DFT results

According to HSE06 + one-dimensional multiphonon theory, Zr at the Si position next to As at the Si position in alpha-quartz silica (P3221) (total spin moment of 0 μB in the +1 charge state and 1 μB in the 0 charge state) (remark: one charge is never the lowest (negative U); one vibration describes it poorly; such values missed their lab check badly, and real capture can be far faster) has a hole capture cross-section σp at 300 K via direct multiphonon emission, defect charge q = 0 before capture of 7e-19 cm², a hole capture cross-section σp at 150 K via direct multiphonon emission, defect charge q = 0 before capture of 3.2e-19 cm², a hole capture cross-section σp at 450 K via direct multiphonon emission, defect charge q = 0 before capture of 1.6e-18 cm², a direct multiphonon hole capture coefficient at 300 K for the defect in charge state 0 of 4e-12 cm³/s and an activation energy of the hole capture cross section near 300 K for charge state 0 of 0.04 eV.

According to r2SCAN, O on C's site at the threading edge (a-type) dislocation in hexagonal silicon carbide (P63mc) (4H stacking, [0001] line with b = 1/3⟨11-20⟩, glide on (1-100), lowest-energy reconstruction found for the core, single defect per 10.1 Å length of dislocation) has a shortest interatomic distance from O in the bulk crystal (charge state +2) of 2.01 Å and a Löwdin atomic charge on O in the bulk (q = +2) of -0.68 e.

According to DD-r²SCAN, Sb at the Ga position in CuAu-I ordered GaInAs2 (total spin moment of 0 μB in the +2 charge state and 1 μB in the +1 charge state) (remark: such values missed their lab check) has a Franck–Condon shift dFC in charge state +2, from the geometry of charge state +1 of 0.20 eV, a Huang–Rhys factor for lattice relaxation after the charge-state change +1 → +2, evaluated in charge state +2 of 12, an accepting-mode phonon energy ħΩ for charge state +2, along the +2/+1 configuration coordinate of 15 meV, a Franck–Condon shift dFC in charge state +1, from the geometry of charge state +2 of 0.18 eV, a Huang–Rhys factor for lattice relaxation after the charge-state change +2 → +1, evaluated in charge state +1 of 12 and an accepting-mode phonon energy ħΩ for charge state +1, along the +2/+1 configuration coordinate of 14 meV.

At the ωB97X-D3(BJ) level, the gas-phase ligand metathesis Sc(N(CH3)2)3 + Al(CH3)3 → Sc(N(CH3)2)2(CH3) + Al(N(CH3)2)(CH3)2 shows a Sc–N bond distance (reacting bond, first reactant) of 2.00 Å, a Mayer bond order of the reacting Sc-N bond in the first reactant of 0.88, a Hirshfeld atomic charge on scandium in reactant 1 of 0.68 e, an internuclear distance of the reacting Al–C bond in the second reactant of 1.96 Å, a MBO of the reacting Al–C bond in reactant 2 of 1.05 and a net atomic charge of Al in the second reactant from Hirshfeld analysis of 0.59 e.

According to r²SCAN on r²SCAN+rVV10 geometries, reacted O2 (split into O (on Si) and H2NO (with NH2 from the slab, with no bond to the surface)) on (10-10) face of beta-Si3N4 bearing 4.5 NH2 and 4.5 NH species per square nanometre (areal coverage of 0.76 per square nanometer) (remark: other products may be lower) has a ΔE_vac relative to the adsorbate-free surface of 0.22 eV.

According to PBEsol on r²SCAN+rVV10 geometries, rock-salt MgO with 4 Zn for Mg in 16 formula units (one quasi-random cell, stress-free, space group Fmm2, pseudocubic axes a ≤ b ≤ c) (remark: this method missed its lab check) has an electronic contribution to the permittivity along a of 3.62, an electronic dielectric constant ε∞ along b of 3.57 and a c-axis electronic dielectric constant of 3.57.

At the r²SCAN-D4//ωB97X-D3(BJ) level, the gas-phase protolysis Ru(CH3)Cp(CO)2 + N2H4 → Ru(NH2NH)(CH3)(CO)2 + CpH (remark: the same calculation in ωB97M-V missed its lab check on activation energies; the saddle lies below the separated products) shows an activation enthalpy at 298 K relative to the separated reactants on the singlet surface of 63.6 kJ/mol.

At the HSE06 level, hydrogen interstitial (H_i) in amorphous In-Mg oxide with In:Mg = 5:1 (remark: a learned potential made the glass; not checked against measurements; the RPA puts such levels lower in energy) shows a width (standard deviation) of the distribution of (+1/-1) transition levels over sites (charge -1 limited to the hydride form) of 0.20 eV.

At the HSE06 on r²SCAN geometries level, an O atom (bonded to 2 In, 1 Ga and 1 Zn; 2.78 Å from the defect) at an O vacancy holding one H (charge -1; as H on metal; the missing O was bonded to 1 Ga and 2 Zn; nearest metals Zn at 1.6 Å, Ga at 1.6 Å, Zn at 2.6 Å, Zn at 2.7 Å and Zn at 3.4 Å) in amorphous mixed oxide of indium, gallium and zinc in the atomic proportions 2:1:1 (remark: such values missed their lab check; a learned potential made the glass; it may ionize in a larger cell; metals trap two of the electrons, and in HSE06 such forms are almost never as stable as charge +1; the sign means little, as η is near 1) shows a C_Q (e²qQ/h) of ¹⁷O of -3.84 MHz.

At the HSE06 on r²SCAN geometries level, a Ga atom (bonded to 5 O; 3.14 Å from the defect) at interstitial H (charge -1; as H on metal; nearest metals Ga at 1.5 Å, Ga at 2.5 Å, Ga at 3.0 Å, Ga at 3.1 Å and Ga at 3.3 Å) in amorphous In-Ga oxide (In:Ga = 1:2) (remark: such values missed their lab check; a learned potential made the glass; usually not the lowest form at this charge) shows a gallium-71 quadrupolar coupling C_Q of -13.9 MHz.

According to r2SCAN, a Ga atom (neighbours O at 1.82, 1.83 and 1.88 Å; H at 1.67 Å; nearest metal Ga at 2.78 Å; 1.67 Å from the defect) at an O vacancy holding one H (charge -1; as H on metal; the missing O was bonded to 2 In and 2 Ga; nearest metals Ga at 1.7 Å, Ga at 1.9 Å, In at 2.9 Å, In at 3.4 Å and In at 3.4 Å) in amorphous mixed oxide of indium, gallium and zinc in the atomic proportions 3:2:1 (remark: not checked against measurements; a learned potential made the glass; it may ionize in a larger cell; metals trap two of the electrons, and in HSE06 such forms are almost never as stable as charge +1; includes a lasting rearrangement of the glass; without the cell's charged background, about 0.2 eV higher per unit of positive charge; with the core hole its sign may differ) has a Ga 1s binding energy shift in the initial-state approximation, relative to the Ga mean in the pristine film of 0.77 eV and a defect-induced initial-state shift in the Ga 1s binding energy of the same atom of 0.52 eV.

At the r²SCAN with half a core hole level, an O atom (neighbours Zn at 1.96 Å (which has 4 O), Zn at 2.05 Å (4 O), Zn at 2.09 Å (4 O), In at 2.16 Å (6 O)) in amorphous In-Zn oxide (In:Zn = 1:3) (defect-free, quenched sample 6, 1 eV broadening, energy scale calibrated to ZnO's measured peak) (remark: such values missed their lab check; a learned potential made the glass) shows an O K-edge absorption onset at a cross section of 0.25 Mb of 531.58 eV, an intensity-weighted mean energy of the O K-edge absorption (528–548 eV) of 538.57 eV, an O K-edge NEXAFS peak position (1st of 3) of 535.0 eV, an energy of the 2nd of 3 maxima in the oxygen K-edge X-ray absorption spectrum of 538.6 eV and an energy of the 3rd of 3 absorption maxima at the oxygen K edge of 542.7 eV.

At the TASK level, an O vacancy near the interface of SiO2 on the polar faces of 4H-SiC (0.7 Å into the amorphous SiO2 from interface 2, the C face, (000-1), of 4H-SiC against SiO2) (remark: one site in one model; shallow levels aren't counted) shows a charge state stable throughout the bandgap of 4H-SiC of 0.00 e.

At the HISS level, an O vacancy next to Zr at the Ga position in β-gallium oxide (C2/m) (occupying the Ga(6 O, mean 2.00 Å) and O(4 Ga, mean 2.01 Å) sites, net magnetization 1 μB in charge state +2 and 0 μB in charge state +1, metastable configuration in charge states +2 and +1) (remark: one charge is never the lowest (negative U); the pair isn't bound at some charges; such values missed their lab check) shows a vertical photoluminescence energy for electron capture at charge +2 of 1.02 eV and a vertical electron photoionization energy of the defect in charge state +1 of 3.71 eV.

According to HSE06 on r²SCAN geometries, an O atom (bonded to 1 Ga and 2 Zn; 3.59 Å from the defect) at an O vacancy (charge 0; the missing O was bonded to 2 In and 1 Ga; nearest metals In at 1.5 Å, Ga at 1.7 Å, Zn at 2.5 Å, In at 2.7 Å and Ga at 3.0 Å) in low-density non-crystalline InGaZnO4 (mass density 4.75 g/cm³) (remark: such values missed their lab check; a learned potential made the glass; includes a lasting rearrangement of the glass; the sign means little, as η is near 1) has a C_Q (e²qQ/h) of ¹⁷O of 4.93 MHz.

According to LAK on r²SCAN geometries, an O atom (bonded to 3 In and 1 Zn; 3.03 Å from the defect) at an O vacancy (charge +2; the missing O was bonded to 3 In and 1 Zn; nearest metals In at 2.2 Å, Zn at 2.2 Å, In at 2.5 Å, In at 2.5 Å and Zn at 3.2 Å) in amorphous In-Zn oxide (In:Zn = 1:2) (remark: such values missed their lab check; a learned potential made the glass; includes a lasting rearrangement of the glass) has a C_Q (e²qQ/h) of ¹⁷O of -1.34 MHz.

At the BEEF-vdW on rev-vdW-DF2 geometries level, an ordered monolayer of the alcohol C8H18O (R-OH → RO* + ½ H2, R = octyl) on bare Pt(111) (3.75 molecules per nm², 1 per cell) (remark: not checked against measurements) shows a ΔE_rxn per molecule (vs uncoated surface + gas, negative if favourable) of 0.13 eV and a work function Φ of the uncoated substrate of 5.92 eV.

According to r²SCAN molecular dynamics, the recoil ejection of HfF from the surface of rearranged form of amorphous HfO2 with F, then modified (O replaced by 2 F: 3.3 per nm²) (outward normal recoil of the entire HfF group, E = 15.9 eV (6 Hf-F bonds to the substrate, Hf depth 1.82 Å from the topmost atom), 1.19 nm² lateral cell, 0 K, 1 trajectory, ejected fragment = kicked atoms + ligands carried along − any that split off) (remark: may be off, as the trajectory didn't conserve energy well; a learned potential made the glass) has a height of the departing fragment above its starting position at 141.75 fs of 3.50 Å, a height of the departing fragment above its starting position at 170.66 fs of 4.05 Å, a height of the departing fragment above its starting position at 194.66 fs of 4.54 Å, a height of the departing fragment above its starting position at 220.96 fs of 5.04 Å and a height of the departing fragment above its starting position at 250.65 fs of 5.53 Å.

According to r2SCAN, a Ga atom (bonded to 5 O at 1.88 to 2.05 Å) in amorphous Ga-Zn oxide (Ga:Zn = 5:1) (defect-free, quenched sample 7) (remark: such values missed their lab check; a learned potential made the glass) has a gallium-71 quadrupolar coupling C_Q of 18.8 MHz and an EFG tensor asymmetry of 0.84.

At the r2SCAN level, an O atom (bonded to 2 In and 2 Zn; 3.27 Å from the defect) at interstitial H (charge -1; as H on metal; nearest metals Zn at 1.7 Å, In at 2.0 Å, Zn at 2.5 Å, In at 3.1 Å and In at 3.3 Å) in amorphous oxide of In and Zn in the atomic ratio 2:1 (remark: not checked against measurements; a learned potential made the glass; usually not the lowest form at this charge; includes a lasting rearrangement of the glass; without the cell's charged background, about 0.2 eV higher per unit of positive charge; with the core hole its sign may differ) shows an O 1s binding energy shift in the initial-state approximation, relative to the O mean in the pristine film of 0.14 eV and a defect-induced initial-state shift in the O 1s binding energy of the same atom of 0.14 eV.

At the DD-r²SCAN level, Ag at the Mg position in magnesium oxide (total spin moment of 2 μB in the +1 charge state and 1 μB in the 0 charge state) (remark: such values missed their lab check) shows a vertical photoluminescence energy for electron capture at charge +1 of 4.80 eV, a vertical electron photoionization energy of the defect in charge state 0 of 7.24 eV, an Eem for hole capture at q = 0 (vertical, if radiative) of 1.38 eV and a vertical optical ionization energy, hole to the valence band, initial charge state +1 of 3.82 eV.

According to r²SCAN+rVV10, a 5-atom Re cluster on monolayer h-BN (lowest flat-lying form) (remark: the flat form may be barely stable, or a saddle) has a shortest intracluster Re–Re distance of 2.35 Å, a shortest adsorbate–N(surface) distance of 2.11 Å, a net atomic charge summed over the cluster, Bader method of 0.69 e, a cluster net spin magnetic moment from Hirshfeld analysis of 0.9 μ_B and a cluster–support adhesion energy, E_adh (gas-phase cluster fixed in the adsorbed geometry as reference, positive for binding) of 1.85 eV.

According to PBE0-D3(BJ)/SMD//B3LYP-D4 with no outer waters, the aqueous speciation reaction [Hf(OH)4(H2O)2] + C7H6O3 = [Hf(C7H4O3)(OH)2(H2O)3] + H2O (ligand, in any protonation state: salicylate) (remark: not checked against measurements, and ωB97M-V/SMD's mean absolute error on binding constants is 9.3 log units) has a decimal logarithm of the equilibrium constant K at 25 °C of 3.9.

According to r²SCAN + one-dimensional multiphonon theory with HSE06 coupling, a Zr self-interstitial in baddeleyite (zirconia) (total spin moment of 0 μB in the +4 charge state and 1 μB in the +3 charge state) (remark: from an extrapolated curve; other routes probably dominate; such values missed their lab check badly, and real capture can be far faster) has an electron-capture cross section of the +4 charge state at 300 K, direct multiphonon process of 1.1e-18 cm².